ThC6 in R-3m
functional: DFT (r2SCAN)
magnetic moment: 0.00 μB per atom

AlSiP in P3m1
functional: DFT (r2SCAN)
magnetic moment: 0.00 μB per atom

Li<sub>8</sub>Bi<sub>2</sub>O<sub>7</sub> in Cm
functional: DFT (r2SCAN)
magnetic moment: 0.00 μB per atom

Cs<sub>2</sub>V<sub>2</sub>HBr<sub>5</sub> in Ama2
functional: DFT (r2SCAN)
magnetic moment: 0.00 μB per atom

Cs2NiO3 in Immm
functional: DFT (r2SCAN)
remark: the magnetic order is undecided
magnetic moment: 0.41 μB per atom

Sc<sub>2</sub>CoNiGa<sub>2</sub> in Pmc2<sub>1</sub>
functional: DFT-PBE
magnetic moment: 0.00 μB per atom

LuTa<sub>2</sub>O<sub>5</sub>N in C2
functional: DFT-PBE
magnetic moment: 0.00 μB per atom

CsSn<sub>2</sub>I<sub>5</sub> in I4/mcm
functional: r2SCAN+rVV10
magnetic moment: 0.00 μB per atom

AgCu<sub>3</sub>S<sub>5</sub> in R3m
functional: DFT (r2SCAN)
magnetic moment: 0.00 μB per atom

CsCr<sub>5</sub>S<sub>8</sub> in C2/m
functional: DFT (r2SCAN)
magnetic moment: 0.00 μB per atom

GdHf<sub>2</sub>O<sub>5</sub>F in Imm2
functional: DFT (r2SCAN)
magnetic moment: 0.00 μB per atom

Mn<sub>2</sub>Co<sub>2</sub>C in P4/mmm
functional: DFT (r2SCAN)
magnetic moment: 0.85 μB per atom

Li<sub>3</sub>TlO<sub>3</sub> in P-31m
functional: hybrid DFT (HSE06)
magnetic moment: 0.00 μB per atom

CoF<sub>3</sub> in I4/mcm
functional: r2SCAN+U
magnetic moment: 0.00 μB per atom

BiScO<sub>2</sub>Br<sub>2</sub> in P4mm
functional: r2SCAN+rVV10
magnetic moment: 0.00 μB per atom

RbMn<sub>2</sub>Zn<sub>2</sub>As<sub>3</sub> in P-4m2
functional: r2SCAN+rVV10
magnetic moment: 0.00 μB per atom